With scalar-relativistic r2SCAN, we obtain for a two-atom system of uncharged Ni and Ge in free space (lowest electronic state found, positive if the Ge end is positive) a dipole moment (0.6 Å apart) of 1.41 D, a dipole moment (0.7 Å apart) of 0.35 D, a dipole moment (0.8 Å apart) of 0.17 D, a dipole moment (0.9 Å apart) of 0.19 D, a dipole moment (1 Å apart) of -0.75 D and a dipole moment (1.1 Å apart) of 1.05 D. Calculations on the reaction AlCl3* + ScCl3* → AlCl4* + ScCl2* on Al/Sc-terminated Al3Sc(111) with r2SCAN+rVV10//rev-vdW-DF2 (remark: this method puts whole depositions too far uphill) yield a reaction energy (each species adsorbed separately) of 1.32 eV. Calculations on an In atom (neighbours O at 2.06, 2.07, 2.10 and 2.15 Å; H at 1.87 Å; nearest metal In at 3.32 Å; 1.87 Å from the defect) at an O vacancy holding one H (charge -1; as H on metal; the missing O was bonded to 3 In and 1 Ga; nearest metals Ga at 1.6 Å, In at 1.7 Å, In at 2.3 Å, In at 2.5 Å and Ga at 3.7 Å) in amorphous mixed oxide of indium, gallium and zinc in the atomic proportions 3:2:1 with r2SCAN ΔSCF (remark: not checked against measurements; a learned potential made the glass; it may ionize in a larger cell; metals trap two of the electrons, and in HSE06 such forms are almost never as stable as charge +1; without the cell's charged background, about 0.2 eV higher per unit of positive charge) yield a core-level In 3d binding-energy shift (relative to its element's mean in the defect-free film) of -0.05 eV. Calculations on N on O's site in amorphous InGaZnO4 (at an O site originally bonded to In at 2.06 Å, Zn at 2.16 Å, In at 2.21 Å, In at 2.24 Å) with HSE06 hybrid DFT (remark: a learned potential made the glass; not checked against measurements, and a related check on crystals missed; a single hole may be bound too weakly; one site in one model) yield a transition level below conduction band (+1/0) of 1.58 eV and a transition level above valence band (+1/0) of 0.99 eV.